According to PW91, PtSn4 in Ccce has a density of states within about 0.2 eV of the Fermi level of 0.331 states/eV per atom.
According to GGA-PBEsol, platinum diarsenide in C2/m, No. 12 has a density of states within about 0.2 eV of the Fermi level of 0.347 states/eV per atom.
At the GGA-PBE level, the Ta₆C₂N (112̄0) surface in P312, No. 149 (d_slab = 8.1 Å) (remark: doubtful: the cell's symmetry or starting geometry may have kept it from a lower structure) shows a density of states within about 0.2 eV of the Fermi level of 0.725 states/eV per atom.
According to GGA-PBE, the WTaGe₂Si₂ (100) surface in C2/m, No. 12 (d_slab = 8.2 Å) has a density of states within about 0.2 eV of the Fermi level of 0.683 states/eV per atom.